Calculated properties

[r2SCAN with HSE06 band edges] wurtzite AlN (space group P63mc), interstitial Cl (remark: a lower state may be missing; not converged with the cell's size; the host's gap may be too narrow): (+1/−1) defect level above the top of the valence band = 3.18 eV, (+1/−1) defect level below the bottom of the conduction band = 2.42 eV
[DD-r2SCAN] β-Si3N4 (space group P63/m, #176), Si-O pair (Si(N)–O(i)), in its lowest form at each charge (remark: not checked against measurements): (−1/−3) defect level above the top of the valence band = 5.50 eV, rate of change with pressure of ET − EV for the (-1/-3) level = -18 meV/GPa, rate of change with pressure of EC − ET for the (-1/-3) level = 32 meV/GPa
[hybrid DFT (HSE06)] free-standing 2H-MoTe2 monolayer with Ti at the Mo site (remark: such values missed their lab check): (0/−1) defect level above the top of the valence band = 0.66 eV, (0/−1) defect level below the bottom of the conduction band = 0.91 eV, (0/-1) charge transition level relative to the vacuum level = -4.56 eV, (−1/−2) defect level above the top of the valence band = 1.33 eV, (−1/−2) defect level below the bottom of the conduction band = 0.24 eV, (-1/-2) charge transition level relative to the vacuum level = -3.89 eV
[HSE06 (relaxed in HSE06)] O interstitial in low-density amorphous InGaZnO4 (5.24 g/cm³), at a site where it rests at charge 0 as a peroxide ion, with O bonded to Ga at 1.89 Å, Zn at 2.11 Å, and O bonded to Ga at 1.93 Å, Zn at 2.18 Å (remark: a learned potential made the glass; not checked against measurements, and a related check on crystals missed; one site in one model): (0/−2) defect level above the top of the valence band = 1.41 eV
[G0W0 from r2SCAN + r2SCAN relaxation energies] LiNbO3-type TaLiO3, N substitutional on O (NO) (remark: an unsure finite-size correction; the host's gap is unsure; not converged with the cell's size; not checked against measurements): (+5/+4) defect level above the top of the valence band = 1.49 eV
[r2SCAN+rVV10 on r2SCAN geometries] an extra In atom in organosilicate glass (SiCOH) with one methyl group to each Si, mean over cells' lowest sites (remark: not checked against measurements; the glass is a bond-switching model): (+1/0) defect level above the top of the valence band = 3.96 eV
[r2SCAN with HSE06 band edges] monoclinic ZrO2 (space group P21/c), Ge on Zr's site (remark: the host's gap may be too narrow; the carriers probably lie mostly on the host's atoms): (0/−2) defect level above the top of the valence band = 3.74 eV, (0/−2) defect level below the bottom of the conduction band = 1.47 eV
[HISS] Si, interstitial Co atom (Co(i)), net spin 2 μB at charge +1 and 1 μB at charge 0 (remark: the spin is unsure; one charge would lose its carrier to a band; this method missed its lab check): (+1/0) defect level above the top of the valence band = 1.51 eV, (+1/0) defect level below the bottom of the conduction band = -0.09 eV [measured: Si (Fd-3m): defect level above the valence band = 0.31 eV (for Co, donor, assigned to interstitial Co, site assignment unconfirmed)]
[hybrid DFT (HSE06)] monoclinic Ga2O3, F-Mg pair (FO–MgGa), in its lowest form at each charge (remark: not checked against measurements): (+1/0) defect level above the top of the valence band = 0.50 eV, rate of change with pressure of ET − EV for the (+1/0) level = -8 meV/GPa, rate of change with pressure of EC − ET for the (+1/0) level = 54 meV/GPa
[r2SCAN+rVV10] free-standing 2H-WS2 monolayer with Ru at the W site (remark: such values missed their lab check): (+2/+1) defect level above the top of the valence band = -0.23 eV, (+2/+1) defect level below the bottom of the conduction band = 2.21 eV, (+2/+1) charge transition level relative to the vacuum level = -6.18 eV, (+1/0) defect level above the top of the valence band = 0.71 eV, (+1/0) defect level below the bottom of the conduction band = 1.27 eV, (+1/0) charge transition level relative to the vacuum level = -5.24 eV
[r2SCAN with HSE06 band edges] 4H-SiC (space group P63mc, #186), interstitial Zn atom (Zn(i)) (remark: a lower state may be missing; the host's gap may be too narrow): (+2/0) defect level above the top of the valence band = 2.60 eV, (+2/0) defect level below the bottom of the conduction band = 0.54 eV
[r2SCAN+rVV10 with HSE06 band edges] hexagonal CdS, interstitial H atom (H(i)): (+1/−1) defect level above the top of the valence band = 2.00 eV, (+1/−1) defect level below the bottom of the conduction band = 0.23 eV
[hybrid DFT (HSE06)] AlAs, interstitial Fe atom (Fe(i)) (remark: a lower state may be missing; less sure for a partly filled d or f shell; this method missed its lab check): (+2/+1) defect level above the top of the valence band = 0.37 eV, (+2/+1) defect level below the bottom of the conduction band = 1.72 eV, (+1/0) defect level above the top of the valence band = 1.76 eV, (+1/0) defect level below the bottom of the conduction band = 0.33 eV
[hybrid DFT (HSE06)] ZrPbO3 (space group Pbam, #55), Na substitutional on Zr (NaZr) (remark: the host's gap is unsure): (−1/−3) defect level above the top of the valence band = 0.73 eV, (−1/−3) defect level below the bottom of the conduction band = 3.15 eV
[hybrid DFT (HSE06)] N on O's site in amorphous In-Ga oxide (In:Ga = 2:1), at an O site originally bonded to Ga at 1.85 Å, In at 2.17 Å, In at 2.18 Å, Ga at 2.23 Å (remark: a learned potential made the glass; not checked against measurements, and a related check on crystals missed; one site in one model): (+1/−1) defect level above the top of the valence band = 1.71 eV
[rev-vdW-DF2] H on Se's site in free-standing monolayer 1T-ZrSe2 (remark: a shallow level, mostly set by the cell's size; depends on the cell's size; such values missed their lab check): (+1/0) defect level above the top of the valence band = 0.31 eV, (+1/0) defect level below the bottom of the conduction band = 0.15 eV, (+1/0) charge transition level relative to the vacuum level = -5.45 eV
[hybrid DFT (HSE06)] Hf-site Ti in free-standing 1T-HfSe2 single layer (remark: such values missed their lab check): (+2/0) defect level above the top of the valence band = -0.52 eV, (+2/0) defect level below the bottom of the conduction band = 1.88 eV, (+2/0) charge transition level relative to the vacuum level = -6.65 eV, (0/−1) defect level above the top of the valence band = 0.94 eV, (0/−1) defect level below the bottom of the conduction band = 0.42 eV, (0/-1) charge transition level relative to the vacuum level = -5.20 eV
[hybrid DFT (HSE06)] SnO (monolayer, freestanding) with an in-plane pair of adjacent V_O defects (remark: an unsure charge correction; such values missed their lab check): (+2/+1) defect level above the top of the valence band = 1.22 eV, (+2/+1) defect level below the bottom of the conduction band = 2.78 eV, (+2/+1) charge transition level relative to the vacuum level = -4.88 eV
[hybrid DFT (HSE06)] 2H-MoS2, interstitial F atom (F(i)) (remark: a lower state may be missing; this method missed its lab check): (+1/−1) defect level above the top of the valence band = 0.25 eV, (+1/−1) defect level below the bottom of the conduction band = 1.20 eV
[DD-r2SCAN] alpha-quartz SiO2 (space group P3221), vacancy of Si, net spin 1 μB at charge -1 and 0 μB at charge -2, in a metastable form at charge -2 (remark: one charge is never the lowest (negative U)): (−1/−2) defect level above the top of the valence band = 6.32 eV, (−1/−2) defect level below the bottom of the conduction band = 4.26 eV
[G0W0 from r2SCAN + r2SCAN relaxation energies] zinc-blende Ge0.5Si0.5, Cd substitutional on Ge (CdGe) (remark: a charge may not be stable; not converged with the cell's size; not checked against measurements): (−1/−2) defect level above the top of the valence band = 0.76 eV
[DFT (r2SCAN)] interstitial O in amorphous In-Ga-Zn oxide (In:Ga:Zn = 3:2:1), at a site where it rests at charge 0 as a peroxide ion, with O bonded to In at 2.15 Å, Zn at 2.17 Å, In at 2.55 Å, and O bonded to Ga at 1.88 Å, Zn at 2.19 Å (remark: a learned potential made the glass; not checked against measurements, and a related check on crystals missed; one site in one model): (0/−2) defect level above the top of the valence band = 0.65 eV
[DD-RSH-CAM] α-AlF3 (space group R-3c), C on F's site (remark: the host's gap may be too wide): (+3/+2) defect level above the top of the valence band = 6.65 eV, (+3/+2) defect level below the bottom of the conduction band = 8.86 eV, (+2/+1) defect level above the top of the valence band = 7.01 eV, (+2/+1) defect level below the bottom of the conduction band = 8.50 eV, (+1/0) defect level above the top of the valence band = 8.04 eV, (+1/0) defect level below the bottom of the conduction band = 7.48 eV
[r2SCAN with HSE06 band edges] α-TeO2 (space group P41212), Mg on Te's site (remark: the host's gap may be too narrow; the carriers probably lie mostly on the host's atoms): (0/−2) defect level above the top of the valence band = 1.12 eV, (0/−2) defect level below the bottom of the conduction band = 3.04 eV
[hybrid DFT (HSE06)] Ga-site Si in free-standing GaSe single layer (remark: such values missed their lab check): (+1/−1) defect level above the top of the valence band = 2.15 eV, (+1/−1) defect level below the bottom of the conduction band = 0.70 eV, (+1/-1) charge transition level relative to the vacuum level = -4.16 eV
[DD-RSH-CAM] As2Se3 (space group C2/m, #12), O substitutional on Se (OSe), on the 4i site with 3 As neighbours at a mean 2.64 Å (remark: a lower state may be missing; a charge may not be stable; this method missed its lab check): (0/−2) defect level above the top of the valence band = 0.67 eV, (0/−2) defect level below the bottom of the conduction band = 0.27 eV
[hybrid DFT (HSE06)] wurtzite BeO, Ta substitutional on Be (TaBe) (remark: spin-orbit coupling matters here, and is left out; less sure for a partly filled d or f shell; the host's gap may be too narrow): (0/−1) defect level above the top of the valence band = 7.40 eV, (0/−1) defect level below the bottom of the conduction band = 2.17 eV
[hybrid DFT (HSE06)] GaSb, Ru substitutional on Ga (RuGa) (remark: an unsure finite-size correction; spin-orbit coupling matters here, and is left out; less sure for a partly filled d or f shell; not converged with the cell's size): (0/−1) defect level above the top of the valence band = 0.76 eV, (0/−1) defect level below the bottom of the conduction band = 0.12 eV
[dielectric-dependent range-separated hybrid r2SCAN] adatom of Au on free-standing pentagonal monolayer PdS2 (remark: such values missed their lab check): (+1/0) defect level above the top of the valence band = 0.86 eV, (+1/0) defect level below the bottom of the conduction band = 1.89 eV, (+1/0) charge transition level relative to the vacuum level = -5.67 eV, (0/−1) defect level above the top of the valence band = 1.61 eV, (0/−1) defect level below the bottom of the conduction band = 1.15 eV, (0/-1) charge transition level relative to the vacuum level = -4.92 eV
[DD-RSH-CAM] rhombohedral AlLaO3, Ru substitutional on Al (RuAl) (remark: not converged with the cell's size; less sure for a partly filled d or f shell; r2SCAN misplaces the host's 4f levels; the carriers may be the host's own; a charge may not be stable; the host's gap may be too wide): (+3/+2) defect level above the top of the valence band = 0.57 eV, (+3/+2) defect level below the bottom of the conduction band = 5.82 eV
[r2SCAN+rVV10] S-site Te in free-standing 1T-ZrS2 single layer (remark: such values missed their lab check): (+2/0) defect level above the top of the valence band = 0.01 eV, (+2/0) defect level below the bottom of the conduction band = 1.53 eV, (+2/0) charge transition level relative to the vacuum level = -6.79 eV
[dielectric-dependent range-separated hybrid r2SCAN] free-standing ML β-ZrNCl containing one O_Cl point defect (remark: one charge is never the lowest in HSE06 (negative U); such values missed their lab check): (+1/0) defect level above the top of the valence band = 1.67 eV, (+1/0) defect level below the bottom of the conduction band = 2.21 eV, (+1/0) charge transition level relative to the vacuum level = -6.29 eV, (0/−1) defect level above the top of the valence band = 0.91 eV, (0/−1) defect level below the bottom of the conduction band = 2.97 eV, (0/-1) charge transition level relative to the vacuum level = -7.06 eV